Relaxed structures from a DFT study of the reaction CH3OH* → CH3O* + H* on Ru(10-15) precovered with 2.2 tmm per nm²

They can include metastable forms and reference structures, such as a clean host or a free molecule. Learned potentials proposed many of the starting structures, and made any amorphous part.

A slab (C12H18Ru80), relaxed in rev-vdW-DF2 with the first 40 atoms held:
110
Lattice="12.5651 0 0 -1.1695 10.7792 0 0 0 25" pbc="T T F"
Ru 6.883 0.747 6
Ru 6.591 3.442 6
Ru 6.299 6.136 6
Ru 6.006 8.831 6
Ru 0.308 0.034 6.134
Ru 0.016 2.728 6.134
Ru -0.276 5.423 6.134
Ru -0.569 8.118 6.134
Ru 4.544 1.856 6.803
Ru 4.252 4.551 6.803
Ru 3.96 7.246 6.803
Ru 3.667 9.941 6.803
Ru 10.535 1.143 6.937
Ru 10.242 3.838 6.937
Ru 9.95 6.533 6.937
Ru 9.657 9.227 6.937
Ru 2.498 0.271 7.607
Ru 2.205 2.966 7.607
Ru 1.913 5.661 7.607
Ru 1.621 8.355 7.607
Ru 8.196 2.252 7.741
Ru 7.903 4.947 7.741
Ru 7.611 7.642 7.741
Ru 7.318 10.337 7.741
Ru 0.159 1.381 8.411
Ru -0.134 4.075 8.411
Ru -0.426 6.77 8.411
Ru -0.718 9.465 8.411
Ru 6.149 0.667 8.544
Ru 5.857 3.362 8.544
Ru 5.564 6.057 8.544
Ru 5.272 8.752 8.544
Ru 10.385 2.49 9.214
Ru 10.092 5.185 9.214
Ru 9.8 7.88 9.214
Ru 9.508 10.574 9.214
Ru 3.81 1.777 9.348
Ru 3.518 4.471 9.348
Ru 3.225 7.166 9.348
Ru 2.933 9.861 9.348
Ru 8.351 0.905 10.016
Ru 8.058 3.595 10.029
Ru 7.761 6.297 10.016
Ru 7.467 8.991 10.017
Ru 1.768 0.19 10.115
Ru 1.484 2.89 10.13
Ru 1.178 5.582 10.114
Ru 0.891 8.277 10.122
Ru 6.006 2.018 10.754
Ru 5.705 4.705 10.773
Ru 5.409 7.403 10.771
Ru 5.117 10.096 10.775
Ru 11.97 1.303 10.93
Ru 11.677 3.996 10.948
Ru 11.397 6.681 10.942
Ru 11.089 9.384 10.936
Ru 3.926 0.421 11.633
Ru 3.635 3.124 11.641
Ru 3.042 8.51 11.624
Ru 9.626 2.394 11.744
Ru 9.324 5.107 11.722
Ru 3.333 5.81 11.653
Ru 9.067 7.801 11.701
Ru 8.757 10.495 11.73
Ru 1.572 1.54 12.327
Ru 1.301 4.209 12.329
Ru 1.018 6.958 12.318
Ru 0.681 9.605 12.334
Ru 7.541 0.848 12.454
Ru 7.262 3.503 12.488
Ru 6.945 6.19 12.454
Ru 6.708 8.885 12.503
Ru 11.894 2.614 13.083
Ru 11.353 8.056 13.128
Ru 11.002 10.765 13.087
Ru 5.217 1.894 13.246
Ru 11.602 5.353 13.162
Ru 4.413 10.048 13.239
Ru 5.015 4.618 13.314
Ru 4.666 7.324 13.254
C 7.34 8.801 14.585
H 9.176 5.694 14.731
H 7.86 7.858 14.793
H 7.958 9.682 14.79
H 7.417 3.674 14.897
C 10.192 5.317 14.868
C 6.532 4.336 14.954
C 5.963 8.86 15.027
C -0.023 5.648 15.153
C 11.237 6.249 15.191
C 11.026 7.699 15.199
C 5.312 10.136 15.173
H 7.167 0.202 15.294
C 5.247 2.228 15.335
C 5.288 3.688 15.309
H 10.254 4.299 15.265
C 4.104 4.496 15.322
H 0.859 6.288 15.252
C 5.23 7.642 15.287
H 3.146 3.978 15.414
H 6.777 5.321 15.354
H 10.008 8.007 15.472
H 0.095 4.64 15.562
H 4.302 1.806 15.711
H 5.831 6.821 15.684
H -0.775 8.267 15.745
H 6.119 1.776 15.817
H 4.13 5.496 15.75
H 4.285 7.781 15.835
H 4.452 10.168 15.858
